Computed values

compound & space group & system & functional & remark & result \\
\hline
the gas-phase dissociative ionization e⁻ + CF3C≡CH → CF3CC + H⁺ + 2 e⁻ & - & parent molecule: 3,3,3-trifluoropropyne & CCSD(T)//ωB97X-D3(BJ) & - & E_th (thermochemical, 0 K) 19.36 eV \\
an isolated pair of neutral Be and Na atoms & - & lowest electronic state found, classical scattering by the repulsive part of the potential, Be striking Na at rest, by laboratory energy & scalar-relativistic r²SCAN & not checked against measurements & nuclear stopping cross-section ε_n at an incident energy of 139 eV 75.7 eV Å²; nuclear stopping cross-section ε_n at an incident energy of 418 eV 111 eV Å²; nuclear stopping cross-section ε_n at an incident energy of 1392 eV 125 eV Å²; nuclear stopping cross-section ε_n at an incident energy of 4176 eV 117 eV Å² \\
α-Al2O3 & R-3c & P on Al's site, charge -3, spin 1/2, about C1 symmetry, nucleus: O with 3 Al at 1.82 to 1.87 Å and 1 P at 1.87 Å, 1.87 Å from the atom with the most spin & r²SCAN on HSE06 geometries & this charge is never the stable one; in a test radical the isotropic part was over 25% off the all-electron value & ¹⁷O Fermi contact term -55.6 MHz; A_dip(¹⁷O) (A∥ = A_iso + 2A_dip) -11.6 MHz \\
O at an interstitial site in amorphous In-Ga-Zn oxide (In:Ga:Zn = 2:1:3 at. ratio) & - & at a site where it rests at charge 0 as a peroxide ion, with O bonded to Zn at 2.14 Å, In at 2.27 Å, In at 2.34 Å, and O bonded to Zn at 2.06 Å, Zn at 2.07 Å, Ga at 2.23 Å, Fermi level at the conduction band minimum, against ½O2 & HISS & a learned potential made the glass; not checked against measurements, and a related check on crystals missed; one site in one model; includes a lasting rearrangement of the glass & defect formation energy, q = -2 -1.38 eV \\
orthorhombic (oIII, Pca2_1) Hf0.5Zr0.5O2 with 3.12% of its oxygen sites left vacant without charge compensation & - & (111) film, 0% epitaxial strain, one Hf16Zr16O62 SQS supercell & r²SCAN+rVV10 & not checked against measurements & average low-frequency dielectric constant at constant strain 22.9; static dielectric constant normal to the film at fixed strain 22.9; average ion-clamped dielectric constant ε_∞ 5.29; long-axis (a) static dielectric constant, strain-clamped 20.4; strain-clamped static dielectric constant ε_bb 24.7; κ along the polar axis c (static, fixed strain) 23.6 \\
gaseous GeCl3(SMe) & - & name: trichloro(methanethiolato)germane & B2GP-PLYP-D3(BJ)//ωB97X-D3(BJ) & not checked against measurements & vertical ionisation energy (VIE) 9.79 eV; adiabatic ionization energy (AIE) 9.35 eV; vertical electron affinity 0.31 eV; EA_ad 1.55 eV; anion vertical electron detachment energy (VEDE) 3.20 eV \\
gaseous Zr(NHMe)4 & - & name: tetrakis(methylamido)zirconium & PBE0-D3(BJ)//ωB97X-D3(BJ) & not checked against measurements & vertical ionisation energy (VIE) 7.56 eV; adiabatic ionization energy (AIE) 7.02 eV \\
the gas-phase abstraction Zn(C2H5)2 + CH3 → Zn(CH3CH)(C2H5) + CH4 & - & - & transition-state theory with Eckart tunneling on r²SCAN-D4//ωB97X-D3(BJ) & - & base-10 logarithm of the limiting high-pressure rate constant k_∞ in cm³ molecule⁻¹ s⁻¹ at 100 °C -15.9; base-10 logarithm of the limiting high-pressure rate constant k_∞ in cm³ molecule⁻¹ s⁻¹ at 200 °C -15.3; base-10 logarithm of the limiting high-pressure rate constant k_∞ in cm³ molecule⁻¹ s⁻¹ at 300 °C -14.9; base-10 logarithm of the limiting high-pressure rate constant k_∞ in cm³ molecule⁻¹ s⁻¹ at 400 °C -14.5 \\
single adatom of Cu on Mo(110) with one quarter of its top-layer sites taken by Ag & - & - & PBEsol & not checked against measurements; the added element's arrangement is assumed & minimum activation energy for surface diffusion by hopping 0.613 eV; energy barrier for the exchange mechanism with a surface atom 0.602 eV \\
gas-phase dissociative ionization e⁻ + SiH(NMe2) → Si(NMe2) + H⁺ + 2 e⁻ & - & - & ωB97M-V//ωB97X-D3(BJ) & not checked against measurements & E_th (thermochemical, 0 K) 16.71 eV \\
wet chemical oxidation of the Si-Si bond in silicon (cluster model SiH2(OH)-SiH3) by aqueous HO2⁻ & - & 1 M etchant, +3 explicit H2O, multi-step oxidation & ωB97M-V/SMD//B3LYP-D4 & this method missed its lab check; the change with temperature is unreliable & overall free-energy barrier ΔG‡ (80 °C, largest climb from the reactants or any earlier minimum) 28.5 kJ/mol; log10 of the per-bond transition state theory rate in s⁻¹ at 80 °C in 1 M etchant 8.7 \\
amorphous In-Ga oxide (In:Ga = 1:2) & - & O atom (bonded to 1 In and 2 Ga; 3.76 Å from the defect) at an O vacancy holding two H (charge +2; as one H on metal and a hydroxyl; the missing O was bonded to 4 Ga; nearest metals Ga at 1.8 Å, Ga at 2.0 Å, Ga at 2.2 Å, Ga at 2.2 Å and Ga at 3.3 Å) & LAK on r²SCAN geometries & such values missed their lab check; a learned potential made the glass & oxygen-17 quadrupolar coupling C_Q 4.84 MHz \\
a-InGaZnO4 at a low density of 5.53 g/cm³ & - & O atom (bonded to 1 In and 2 Ga; 2.64 Å from the defect) at an O vacancy (charge 0; the missing O was bonded to 2 In and 1 Ga; nearest metals Ga at 1.8 Å, In at 1.8 Å, In at 2.7 Å, Ga at 2.9 Å and Zn at 3.3 Å) & r2SCAN & such values missed their lab check; a learned potential made the glass & oxygen-17 quadrupolar coupling C_Q 5.49 MHz; electric-field-gradient (EFG) asymmetry η 0.10 \\
Ga–As bond cleavage in Ga(OH)2(H2O)-AsH2 (a cluster model of GaAs) by OH⁻ in aqueous solution & - & 1 further explicit water, etchant at 1 mol/L, hydrolysis & LC-ωPBE-D3(BJ)/SMD//B3LYP-D4 & this method missed its lab check; the change with temperature is unreliable; the metal has fewer neighbors than in many solids, so may react far more easily than its film; the metal may hold too few waters; with so few waters the separated reactants lie too high, so the etchant seems too reactive; ωB97M-V's barriers on metals are below measured ones & log10 of the per-bond transition state theory rate in s⁻¹ at 80 °C in 1 M etchant -1.3 \\
the gas-phase dissociative electron attachment e⁻ + RhMe3 → RhMe2 + CH3⁻ & - & - & r²SCAN-D4//ωB97X-D3(BJ) & not checked against measurements & E_th (thermochemical, 0 K) 2.58 eV \\
gas-phase reaction BrF3 → BrF2 + F & - & - & r²SCAN-D4//PBE0-D3(BJ) & not checked against measurements & ΔH_diss(298 K) of the bond 233.5 kJ/mol \\
HfCl4 on C(111):H (diamond, one H per topmost C) & - & molecularly adsorbed at 1.14 per nm² & ωB97M-V//r²SCAN+rVV10 & not checked against measurements & binding energy to the surface (negative if bound) -0.48 eV \\
non-crystalline Al2O3 layer over a non-crystalline InGa3Zn2O8 underlayer & - & O atom (bonded to 3 Al at 1.77 to 1.87 Å; 2.4 Å from the defect's centre; 5.3 Å into the amorphous Al2O3 from the interface) at an O vacancy (charge 0; 5.2 Å into the amorphous Al2O3 from the interface) in a stack & PBEsol ΔSCF on HSE06 geometries & atoms' shifts narrowly missed their lab check; one small model of the interface; includes this model's interface dipole & E_B − ⟨E_B⟩ for O 1s (average taken inside the amorphous InGa3Zn2O8 without the defect) 0.13 eV; O 1s core-level shift in the initial-state approximation, relative to the average for atoms inside the amorphous InGa3Zn2O8 in the absence of the defect -0.68 eV; O 1s final-state shift, referenced to the mean peak position in the interior of the pristine amorphous InGa3Zn2O8 0.81 eV \\
bare W(110) slab & - & reaction Mo(C6H6)2 → C12H11Mo* + H* (by C-H scission) at a full inhibitor layer of acetylacetone (enol) (bound by Hacac → C5H7O2* + ½ H2; 2.7 per nm²), less one molecule per cell,, supercell area 1.48 nm², p_gas = 10 Pa & transition-state theory on optB88-vdW//r²SCAN+rVV10 & not checked against measurements; a spectator ligand has slipped on or left its metal; a structure isn't fully relaxed; other bonds change too; with estimated vibrations & log10 of the site-normalized net reaction rate in s⁻¹ at 150 °C, with competing channels neglected 4.2; log10 of the site-normalized net reaction rate in s⁻¹ at 250 °C, with competing channels neglected 4.2; log10 of the site-normalized net reaction rate in s⁻¹ at 350 °C, with competing channels neglected 4.1 \\
amorphous In-Ga-Zn-O (In:Ga:Zn = 1:3:2) & - & Ga atom (neighbours O at 1.82, 1.83, 1.87 and 1.88 Å; nearest metal Ga at 2.91 Å; 4.63 Å from the defect) at an O vacancy (charge +1; the missing O was bonded to 3 Ga; nearest metals Ga at 1.9 Å, Ga at 1.9 Å, Ga at 2.1 Å, Ga at 3.5 Å and Ga at 3.6 Å) & HSE06 on r²SCAN geometries & a learned potential made the glass; this form is never the stable one in HSE06 & spin-up minus spin-down s-electron count in the atomic PAW sphere 0.003 electrons; atomic p spin population (PAW sphere) 0.002 electrons; d spin density integrated over the atom's PAW sphere 0.001 electrons \\
Co(iPr-dad) adsorbed on Si-terminated CoSi2(111) & - & iPr-dad: 1,4-diisopropyl-1,4-diazabutadiene & r²SCAN+rVV10//rev-vdW-DF2 & the same calculation in rev-vdW-DF2 missed its lab check & formation energy relative to Co(s), CH4(g), NH3(g) and H2(g) 6.34 eV \\
P42/nmc-phase Hf0.5Zr0.5O2 with 3.12% Ge cation substitution and uncompensated vacancies on 1.56% of the O sites & - & stress-free, Zr16Hf15GeO63 SQS supercell, one configuration & LDA & not checked against measurements & short lattice constant of the pseudocubic cell 5.017 Å; second-longest pseudocubic lattice parameter 5.020 Å; maximum pseudocubic lattice parameter 5.099 Å \\
Ru(0001) (clean surface) & - & O atom (in C8H8O2Ru; bonded to C, and to Ru of the surface; one of 2 alike) of reacted tricarbonyl(1,3-cyclohexadiene)ruthenium (split into C8H8O2Ru (on Ru) and CO (on Ru)), 0.99 nm⁻² coverage & r²SCAN ΔSCF on r²SCAN+rVV10 geometries & not checked against measurements; other products may be lower & core-level O 1s binding-energy shift (relative to O bonded to C in gaseous Ru(chd)(CO)3, after adding the adsorbate-free surface's work function) -3.43 eV; initial-state part of the O 1s shift (relative to O bonded to C in gaseous Ru(chd)(CO)3, after adding the adsorbate-free surface's work function) -0.37 eV; final-state (screening) part of the O 1s shift (relative to O bonded to C in gaseous Ru(chd)(CO)3, after adding the adsorbate-free surface's work function) -3.06 eV \\
Cu substituting for Al at the Σ3 (112)[1-10] symmetric tilt grain boundary in CsCl-type NiAl & - & substituting for Al 3.6 Å from the boundary plane, one solute atom per 0.80 nm² & r2SCAN & not checked against measurements & segregation energy relative to a substitutional site in bulk NiAl (negative = favorable segregation) -0.01 eV \\
Al(CH3)Br2 adsorbate on the Al/Sc-terminated Al3Sc(111) facet & - & - & rev-vdW-DF2 & some starts fell apart, so it may be short-lived & adsorption-induced change in zero-point energy 0 eV; adsorbate net charge from Bader charge analysis -0.85 e; ΔΦ upon adsorption (1 adsorbate per 1.16 nm²) 0.14 eV; highest harmonic wavenumber of the adsorbate 3016 cm-1 \\
Sr3Al2Si2 & Immm & r2SCAN structure, axes a < b < c & HSE06 & - & Sharvin conductance per unit area through the (001) plane 0.0460 ×10¹⁵ S/m²; Sharvin conductance per unit area through the (100) plane 0.233 ×10¹⁵ S/m²; Sharvin conductance per unit area through the (010) plane 0.185 ×10¹⁵ S/m²; Sharvin conductance per unit area through the (110) plane 0.225 ×10¹⁵ S/m²; Sharvin conductance per unit area through the (101) plane 0.228 ×10¹⁵ S/m²; Sharvin conductance per unit area through the (011) plane 0.180 ×10¹⁵ S/m² \\
LiNbO3 & R3c & LiNbO3-type phase, stretched in the [10-11] direction under uniaxial stress conditions & r2SCAN & - & [-12-10] lateral strain at a longitudinal tensile strain of 1% -0.1 %; [-12-10] lateral strain at a longitudinal tensile strain of 2.5% -0.2 %; [-12-10] lateral strain at a longitudinal tensile strain of 5% -0.5 %; [-12-10] lateral strain at a longitudinal tensile strain of 7.5% -0.7 %; [-12-10] lateral strain at a longitudinal tensile strain of 8.1% -0.8 %; [-12-10] lateral strain at a longitudinal tensile strain of 8.8% -0.8 % \\
monoclinic ZrO2 & P2_1/c & hydrogen interstitial, charge 0, spin 1/2, about C1 symmetry, nucleus: Zr with 7 O at 2.05 to 2.29 Å, 3.32 Å from the atom with the most spin & HSE06 & this charge is never the stable one & ∫(ρ↑ − ρ↓) dV over the atom's Voronoi cell 0.051 electrons; site-projected net spin of s character (PAW sphere) 0.003 electrons; d-projected spin magnetization within the atom's PAW sphere 0.034 electrons \\
surface reaction PF2* → PF* + F* on the Ni-terminated δ-Ni2Si(100) surface (axes b < a < c) & - & - & rev-vdW-DF2 & this method missed its lab check & energy barrier for the surface reaction from the adsorbed initial state 0.91 eV \\
gaseous SnH(NH2)3⁺ & - & doublet, cation of: triamidohydridotin & ωB97X-D3(BJ) & - & lowest integrated Hirshfeld spin density on an amido (NH2) ligand 0.01; max. Hirshfeld spin on one NH2 ligand 0.95 \\
the gas-phase ion-pair formation e⁻ + C6H5F → Ph⁺ + F⁻ + e⁻ & - & parent molecule: fluorobenzene & r²SCAN-D4//ωB97X-D3(BJ) & not checked against measurements & E_th (thermochemical, 0 K) 10.27 eV \\
Rh (fcc) sigma-7 (321)[-111] symmetric tilt grain boundary with Cl solute & - & solute swapped for a Rh atom 1.8 Å from the plane of the boundary, one per 0.81 nm² of boundary area & r2SCAN & this method missed its lab check & segregation energy from substitutional solution in bulk rhodium (negative when the solute is bound) -0.92 eV \\